Within DFT-r2SCAN, Be1 Fe2 Ir1 in P4₂/mmc, tetragonal is found to have an E_form of -0.22 eV per atom.
Within r2SCAN+rVV10, O1 Se1 V1 in P2₁/m, monoclinic (remark: the magnetic order is undecided) is found to have a net spin moment of 0.33 μB/atom.
BiInO3 in R3c was studied in DFT-r2SCAN, where its shear modulus G equals 31 GPa and its Young modulus equals 84 GPa.
Within DFT-HSE06, Ba1 Mg2 Sb2 in P-3m1, trigonal is found to have a calculated direct gap Eg^dir of 2.14 eV.
Within DFT-r2SCAN, Ca2 La2 O5 in C2/m, monoclinic is found to have a net spin moment of 0.00 μB/atom.
MgSi5 in P21/m was studied in DFT-r2SCAN, where its V/N equals 19.4 Å^3/atom.
FeCoSi in Pnma was studied in DFT-r2SCAN, where its maximum magnetic moment on an individual atom equals 2.61 μB, its net magnetization equals 1.21 T, its absolute DOS spin polarization at EF equals 47 % and its energy change from FM to the most stable non-FM ordering equals 41.1 meV per magnetic atom.
Within DFT-r2SCAN, Mn2Ni2H in Cmce is found to have a calculated density of 7.35 g/cm3, a formation energy with respect to competing phases of 35 meV per atom, a cohesive energy per atom of 3.82 eV per atom and a DOS at the Fermi level of 0.35 per eV per atom.
C1 Fe3 Mn1 in Pm-3m, cubic was studied in OFR2, where its V/N equals 10.2 Å^3/atom.
Al1 O6 Ta1 Ti1 in P2₁2₁2, orthorhombic was studied in DFT-r2SCAN, where its net spin moment equals 0.00 μB/atom.
BiCrGeO5 in P21/c was studied in r2SCAN+U+rVV10 (remark: the magnetic order is undecided), where its net spin moment equals 0.38 μB/atom.
Cd3 O5 Te1 in P2₁, monoclinic was studied in r2SCAN+rVV10, where its calculated direct gap Eg^dir equals 0.10 eV.
Within r2SCAN+rVV10, Ni1 Sb2 Te5 in C2/m, monoclinic is found to have an E_form of -0.05 eV per atom.
Within DFT-r2SCAN, In2 Mg1 N4 Sr2 in C2/m, monoclinic is found to have a calculated density of 5.48 g/cm3 and a formation energy with respect to competing phases of 45 meV per atom.
NbIn5Al in Pm was studied in DFT-r2SCAN, where its V/N equals 23.7 Å^3/atom.
Within DFT-PBEsol, Ge1 Mn1 Ti1 in P-62m, hexagonal is found to have a net spin moment of 0.00 μB/atom.
Cd1 I4 Sr1 in Cmcm, orthorhombic was studied in DFT-r2SCAN, where its bulk modulus equals 11 GPa.
O6 Pb1 Sr4 in R-3c, rhombohedral was studied in DFT-HSE06, where its net spin moment equals 0.00 μB/atom.
strontium phosphide in Pnma, orthorhombic was studied in DFT-r2SCAN, where its calculated density equals 3.58 g/cm3 and its cohesive energy per atom equals 3.70 eV per atom. Experiment gives Sr3P2 (phase not stated) a density of 2.68 g/cm³.
NiNbN2 in R-3m was studied in DFT-PBEsol, where its shear modulus G equals 50 GPa and its Young modulus equals 140 GPa.
Within DFT-r2SCAN, the (100) surface of N2 Ti1 V1 in I4₁/amd, tetragonal is found to have a surface energy per unit area of 1.49 J/m².
O5 Sr1 Te1 Ti1 in P2₁/c, monoclinic was studied in DFT-r2SCAN, where its V/N equals 13.3 Å^3/atom.
Within DFT-r2SCAN, La3 Pt1 Rh2 in P6₃/mcm, hexagonal is found to have an E_form of -0.82 eV per atom.
Au2 Ca1 Sn2 Th1 in P-4m2, tetragonal was studied in DFT-r2SCAN (remark: without spin-orbit coupling), where its calculated band gap equals 0.10 eV.
Within r2SCAN+rVV10, Sb1 Te3 V4 in P6₃/mmc, hexagonal is found to have a net spin moment of 0.00 μB/atom.
Within DFT-r2SCAN, Au1 Mg1 Ti2 in P4/nmm, tetragonal is found to have a calculated density of 7.31 g/cm3, a formation energy with respect to competing phases of 107 meV per atom, a cohesive energy per atom of 3.92 eV per atom and a DOS at the Fermi level of 0.68 per eV per atom.
Be1 Sb2 Si2 in I-4, tetragonal was studied in r2SCAN+rVV10, where its calculated density equals 4.38 g/cm3, its formation energy with respect to competing phases equals 71 meV per atom and its cohesive energy per atom equals 3.75 eV per atom.
Within DFT-r2SCAN, Mn3 N3 Ti1 in P2/m, monoclinic is found to have a V/N of 10.5 Å^3/atom.
cadmium germanium arsenide in P-4m2, tetragonal was studied in r2SCAN+rVV10, where its V/N equals 25.0 Å^3/atom.
Hf2 Mn1 Zn3 in R-3m, rhombohedral was studied in DFT-r2SCAN, where its calculated density equals 10.38 g/cm3, its cohesive energy per atom equals 3.68 eV per atom and its DOS at the Fermi level equals 0.485 per eV per atom.
zincblende magnesium telluride was studied in r2SCAN+rVV10, where its E_form equals -1.03 eV per atom. Experiment gives MgTe (wurtzite, P63mc) a formation enthalpy of -209.2 kJ/mol, or -1.084 eV/atom (298 K).
Within DFT-r2SCAN, yttrium platinum borocarbide in I4/mmm, tetragonal is found to have an E_form of -0.70 eV per atom.